First-principles data

Crystal	Space group	System	Functional	Remark	Net moment [μB per atom]
CoAg2Cu3	P-3m1	(10-10) slab, 9.2 Å thick layer	PBEsol+SOC	-	0.28
Co6BSn2	Fm-3m	-	PBEsol	-	0.06
FeGeO3 clinopyroxene	C2/c	-	r2SCAN	-	0.80
CaV3O8	C2/m	(110) slab, 14.0 Å thick layer	LDA+U	-	0.08
Hf5MnSb2	I4/mcm	(101) slab, 9.8 Å thick layer	PBEsol	-	0.09
Ca2RhF8	C2/m	(001) slab, 8.5 Å thick layer	HSE12s	-	0.09
SrCuO6I	P312	-	HISS	-	0.22
NaBa2RuO6	Fm-3m	-	PBEsol	-	0.04
ZrMoO4	I4_1/amd	-	TM	-	0.33
FeCo3Ga4	P4/mmm	-	r2SCAN	doubtful	0.38
TbNiSb2	P4/nmm	-	PBEsol	-	1.47
TiRh2Co	C2/m	-	AM05	-	0.05